## Cu5Sc12Sn (No. 71)
DFT (r2SCAN) results
remark: the magnetic order is undecided
magnetization M: 0.03 μB per atom

## MgS4Zn3 (No. 215)
r2SCAN+rVV10 results
magnetization M: 0.00 μB per atom

## In23NiSc8 (No. 123)
DFT (r2SCAN) results
magnetization M: 0.00 μB per atom

## Rb2TiO3 (Cmcm)
r2SCAN+rVV10 results
magnetization M: 0.00 μB per atom

## B4Fe2W (No. 71)
DFT (r2SCAN) results
magnetization M: 0.00 μB per atom

## CdCu2 Laves phase (No. 194)
DFT (r2SCAN) results
magnetization M: 0.00 μB per atom

## BCTSe (No. 40)
hybrid DFT (HSE06) results
magnetization M: 0.00 μB per atom

## CaFeSi2O6 (C2/c)
hybrid DFT (HSE06) results
magnetization M: 0.00 μB per atom

## Mg5SSe4 (No. 36)
HSEsol results
magnetization M: 0.00 μB per atom

## Fe3Rh3Si2 (No. 47)
DFT (r2SCAN) results
magnetization M: 1.29 μB per atom

## Na2Ir2O7 (Imma)
DFT (r2SCAN) results
magnetization M: 0.01 μB per atom

## Cr3O28P8WZn4 (No. 1)
r2SCAN+U results
remark: the magnetic order is undecided
magnetization M: 0.18 μB per atom

## Ni2Pr (No. 227)
DFT (r2SCAN) results
remark: 4f moments left out
magnetization M: 0.00 μB per atom

## NO3Sr2Ta (No. 71)
DFT (r2SCAN) results
magnetization M: 0.00 μB per atom

## orthorhombic perovskite lanthanum indium oxide
DFT (r2SCAN) results
magnetization M: 0.00 μB per atom

## SScSe2 (No. 63)
r2SCAN+D4 results
magnetization M: 0.00 μB per atom